Computed values

1. WCl3* → WCl2* + Cl* on the Si-terminated tetragonal WSi2(112) surface: harmonic transition-state theory on RPBE//rev-vdW-DF2 base-10 logarithm of the forward reaction rate constant in s⁻¹ at 200 °C 12.7, base-10 logarithm of the forward reaction rate constant in s⁻¹ at 300 °C 12.6, base-10 logarithm of the forward reaction rate constant in s⁻¹ at 400 °C 12.6, log10 of the reverse rate coefficient in s⁻¹ per surface site at 300 °C, for unit coverages of the reacting species 7.2
2. reaction Ti(CH2)(CH3)Cp2* → Ti(CH3)Cp2* + CH2* on Si-terminated C54-TiSi2(111): harmonic transition-state theory on rev-vdW-DF2 (remark: this method missed its lab check on barriers) base-10 logarithm of the forward reaction rate constant in s⁻¹ at 200 °C 5.3, base-10 logarithm of the forward reaction rate constant in s⁻¹ at 300 °C 6.6, base-10 logarithm of the forward reaction rate constant in s⁻¹ at 400 °C 7.5, log10 of the reverse rate coefficient in s⁻¹ per surface site at 300 °C, for unit coverages of the reacting species 6.9
3. reaction NH3* + Cl* → NH2* + HCl* on the Al/Co-terminated CoAl(110) surface: harmonic transition-state theory on rev-vdW-DF2 (remark: this method missed its lab check on barriers) log10 of the site-normalized forward rate constant in s⁻¹ at unit coverages, 200 °C -4.4, log10 of the site-normalized forward rate constant in s⁻¹ at unit coverages, 300 °C -1.4, log10 of the site-normalized forward rate constant in s⁻¹ at unit coverages, 400 °C 0.7, log10 of the reverse rate coefficient in s⁻¹ per surface site at 300 °C, for unit coverages of the reacting species 10.6
4. decomposition of surface-bound Si2H6 to surface-bound SiH3SiH2 and H on Ru(0001) with 11.8 coadsorbed O atoms per nm², 1.02 nm² surface supercell: harmonic transition-state theory on rev-vdW-DF2 (remark: this method missed its lab check on clean surfaces' barriers; it may split as it lands) base-10 logarithm of the forward reaction rate constant in s⁻¹ at 200 °C 12.0, base-10 logarithm of the forward reaction rate constant in s⁻¹ at 300 °C 12.1, base-10 logarithm of the forward reaction rate constant in s⁻¹ at 400 °C 12.1
5. Ni(CH3C(O)CHC(CH2)O)* → Ni* + CH3C(O)CHC(CH2)O* on Ni/Si-terminated NiSi(111): harmonic transition-state theory on optB88-vdW//rev-vdW-DF2 (remark: the same calculation in rev-vdW-DF2 missed its lab check on barriers) base-10 logarithm of the forward reaction rate constant in s⁻¹ at 200 °C 4.7, base-10 logarithm of the forward reaction rate constant in s⁻¹ at 300 °C 6.1, base-10 logarithm of the forward reaction rate constant in s⁻¹ at 400 °C 7.1, log10 of the reverse rate coefficient in s⁻¹ per surface site at 300 °C, for unit coverages of the reacting species 2.9
6. the reaction NH* → H* + N* on Mo(110) precovered with 7.1 NH per nm², 1.12 nm² cell: harmonic transition-state theory on optB88-vdW//rev-vdW-DF2 (remark: the same calculation in rev-vdW-DF2 missed its lab check on clean surfaces' barriers; the layer rearranges into a higher form than its reference, and a lower one may exist; the layer has a lower arrangement that the search missed; the search may have missed a lower arrangement of the layer) base-10 logarithm of the forward reaction rate constant in s⁻¹ at 200 °C 1.6, base-10 logarithm of the forward reaction rate constant in s⁻¹ at 300 °C 3.7, base-10 logarithm of the forward reaction rate constant in s⁻¹ at 400 °C 5.1
7. RhCl(PF3)2* + Si* → Rh(PF3)2* + SiCl* step on the (111) surface of Rh: harmonic transition-state theory on r2SCAN+rVV10//rev-vdW-DF2 (remark: the same calculation in rev-vdW-DF2 missed its lab check on barriers; the saddle is only one stage's, and another may be higher; DFT didn't follow the whole path; the slab's lower magnetic state isn't used) log10 of the site-normalized forward rate constant in s⁻¹ at unit coverages, 200 °C 8.9, log10 of the site-normalized forward rate constant in s⁻¹ at unit coverages, 300 °C 9.6, log10 of the site-normalized forward rate constant in s⁻¹ at unit coverages, 400 °C 10.0, log10 of the reverse rate coefficient in s⁻¹ per surface site at 300 °C, for unit coverages of the reacting species 9.0
8. Si(CH3)2(OC(CH3)(CHC(CH3)(O)))* → Si(CH3)(OC(CH3)(CHC(CH3)(O)))* + CH3* on the Co(0001) surface: harmonic transition-state theory on r2SCAN+rVV10//rev-vdW-DF2 (remark: the same calculation in rev-vdW-DF2 missed its lab check on barriers; its magnetic state may differ from rev-vdW-DF2's) base-10 logarithm of the forward reaction rate constant in s⁻¹ at 200 °C 4.4, base-10 logarithm of the forward reaction rate constant in s⁻¹ at 300 °C 5.8, base-10 logarithm of the forward reaction rate constant in s⁻¹ at 400 °C 6.7, log10 of the reverse rate coefficient in s⁻¹ per surface site at 300 °C, for unit coverages of the reacting species 3.6
9. conversion of the ring species cyclo[CH(SiI3)CHCHCHCH]* to cyclo[CH(SiI2)CHCHCHCH]* with release of I* onto Co/Si-terminated CoSi(100): harmonic transition-state theory on RPBE//rev-vdW-DF2 (remark: the barrier may be too low, as DFT didn't follow the whole path) base-10 logarithm of the forward reaction rate constant in s⁻¹ at 200 °C 10.3, base-10 logarithm of the forward reaction rate constant in s⁻¹ at 300 °C 10.7, base-10 logarithm of the forward reaction rate constant in s⁻¹ at 400 °C 11.0, reactive sticking coefficient at 300 °C (log10) -6.7
10. reaction Ru(Cp)* → Ru(cyclo[CCHCHCHCH])* + H* on Ru/Si-terminated CsCl-type RuSi(110): harmonic transition-state theory on rev-vdW-DF2 (remark: this method missed its lab check on barriers) base-10 logarithm of the forward reaction rate constant in s⁻¹ at 200 °C -1.7, base-10 logarithm of the forward reaction rate constant in s⁻¹ at 300 °C 0.7, base-10 logarithm of the forward reaction rate constant in s⁻¹ at 400 °C 2.4, log10 of the reverse rate coefficient in s⁻¹ per surface site at 300 °C, for unit coverages of the reacting species 6.4
11. the reaction Al(C2H5)Cl* → AlCl* + C2H5* on Al-terminated γ-TiAl(110): harmonic transition-state theory on r2SCAN+rVV10//rev-vdW-DF2 (remark: the same calculation in rev-vdW-DF2 missed its lab check on barriers; the slab's lower magnetic state isn't used) base-10 logarithm of the forward reaction rate constant in s⁻¹ at 200 °C 8.3, base-10 logarithm of the forward reaction rate constant in s⁻¹ at 300 °C 9.0, base-10 logarithm of the forward reaction rate constant in s⁻¹ at 400 °C 9.4, log10 of the reverse rate coefficient in s⁻¹ per surface site at 300 °C, for unit coverages of the reacting species 11.9
12. elementary step H2O* + F* ⟶ HF* + OH* on F-precovered Ir(111) at 13.6 F per nm², 1.03 nm² surface supercell: harmonic transition-state theory on r2SCAN+rVV10//rev-vdW-DF2 (remark: the same calculation in rev-vdW-DF2 missed its lab check on clean surfaces' barriers; the barrier may be too low, as DFT didn't follow the whole path; may be too fast, as any rise to the separated fragments isn't counted) log10 of the site-normalized forward rate constant in s⁻¹ at unit coverages, 200 °C 6.8, log10 of the site-normalized forward rate constant in s⁻¹ at unit coverages, 300 °C 8.0, log10 of the site-normalized forward rate constant in s⁻¹ at unit coverages, 400 °C 8.8
13. the reaction Al(C2H5)2* → Al(C2H5)* + C2H5* on Al/Sc-terminated Al3Sc(111): harmonic transition-state theory on optB88-vdW//rev-vdW-DF2 (remark: the same calculation in rev-vdW-DF2 missed its lab check on barriers) base-10 logarithm of the forward reaction rate constant in s⁻¹ at 200 °C 3.4, base-10 logarithm of the forward reaction rate constant in s⁻¹ at 300 °C 4.9, base-10 logarithm of the forward reaction rate constant in s⁻¹ at 400 °C 6.0, log10 of the reverse rate coefficient in s⁻¹ per surface site at 300 °C, for unit coverages of the reacting species 6.0
14. reaction Mo((CH3)3CNH)((CH3)3CN)(NH)* + H* → Mo((CH3)3CN)(NH)* + (CH3)3CNH2* on Mo/N-terminated β-Mo2N(001): harmonic transition-state theory on optB88-vdW//rev-vdW-DF2 (remark: the same calculation in rev-vdW-DF2 missed its lab check on barriers) log10 of the site-normalized forward rate constant in s⁻¹ at unit coverages, 200 °C -6.6, log10 of the site-normalized forward rate constant in s⁻¹ at unit coverages, 300 °C -3.1, log10 of the site-normalized forward rate constant in s⁻¹ at unit coverages, 400 °C -0.7
15. the reaction cyclo[C(CHCH2)CHCHCHCH]* + O* → cyclo[C(CHCH)CHCHCHCH]* + OH* on Ni(111): harmonic transition-state theory on optB88-vdW//rev-vdW-DF2 (remark: the same calculation in rev-vdW-DF2 missed its lab check on barriers) log10 of the site-normalized forward rate constant in s⁻¹ at unit coverages, 200 °C 0.8, log10 of the site-normalized forward rate constant in s⁻¹ at unit coverages, 300 °C 2.9, log10 of the site-normalized forward rate constant in s⁻¹ at unit coverages, 400 °C 4.5, log10 of the reverse rate coefficient in s⁻¹ per surface site at 300 °C, for unit coverages of the reacting species 4.8
16. elementary step cyclo[CH2CH2CH2CH2CH]_ads → cyclo[CH2CH2CH2CHCH]_ads + H_ads at the Si-terminated CoSi2(111) surface: harmonic transition-state theory on RPBE//rev-vdW-DF2 base-10 logarithm of the forward reaction rate constant in s⁻¹ at 200 °C 2.1, base-10 logarithm of the forward reaction rate constant in s⁻¹ at 300 °C 4.0, base-10 logarithm of the forward reaction rate constant in s⁻¹ at 400 °C 5.3, log10 of the reverse rate coefficient in s⁻¹ per surface site at 300 °C, for unit coverages of the reacting species 8.7